## bare diamond(100), with symmetric dimers (2×1), Si atom (in Cl3Si; bonded to 3 Cl, and to C of the surface) of reacted SiCl4 (split into Cl3Si (on C) and Cl (on C)), coverage 0.99 per nm²
PBEsol ΔSCF on r²SCAN+rVV10 geometries results
remark: not checked against measurements; other products may be lower
core-level Si 2p3/2 binding-energy shift (relative to Si bonded to 4 Cl in gaseous SiCl4): -1.75 eV

## ruthenium aluminide (RuAl) (Pm-3m), Y incorporated on the Al sublattice
r2SCAN meta-GGA results
remark: not checked against measurements
solution energy (against bulk Y and bulk Al): 2.04 eV

## MgZn7Se8 (F-43m), B on Se's site, an ordered alloy, on the 16e site with 4 Zn neighbours at a mean 2.47 Å
r²SCAN with HSE06 band edges results
remark: a further charge may be stable
highest stable charge: 3 e
lowest stable charge: -2 e

## Si-terminated ZrSi2(021) with one Zr atom 4.3 Å below the surface replaced by Sn, c < a < b setting
BEEF-vdW on rescaled rev-vdW-DF2 geometries results
remark: the same calculation in rev-vdW-DF2 missed its lab check on pure metals
substitution energy (Sn taken from solid α-Sn, Zr returned to solid Zr): 5.27 eV

## single Cl atom bound to the Co/Si-terminated CoSi(100) slab already bearing 15.4 H adatoms per nm², surface cell area 1.17 nm²
rev-vdW-DF2 results
net Bader charge on the adsorbate: -0.64 e
work function change on adsorption: 0.09 eV
highest harmonic wavenumber of the adsorbate: 245 cm-1

## hydroxylated m-HfO2(-111) (2.3 terminal OH and 2.3 μ-OH per nm²), band of the O-H stretch of hydrogen-bonded OH bonded to two Hf (one mode per cell) at the reacting site after the step OH* + MeSO3H → O3SMe* + H2O, cell area 1.3 nm²
GGA-PBEsol results
remark: not checked against measurements; the product may have lower forms; rough, from few k-points
infrared intensity (per cell, summed over both in-plane directions): 390 km/mol

## divanadium nitride (V2N) (P-31m), vacancy-mediated K diffusion, occupying the V lattice site, associated with a missing V atom
r2SCAN meta-GGA results
Bader charge of K (in the lowest state): 0.58 e
magnetic moment of K (in the lowest state): 0 μB
relaxation volume (in the lowest state): 3.9 Å³
shortest K-N distance (in the lowest state): 2.48 Å
shortest K-V distance (in the lowest state): 2.57 Å

## Fe (Im-3m), in shear on (123) along [11-1], other stresses relaxed
GGA-PBEsol results
lowest phonon frequency (over a small supercell's wavevectors without the translations, negative if imaginary, at 17.5% shear strain): 3.81 THz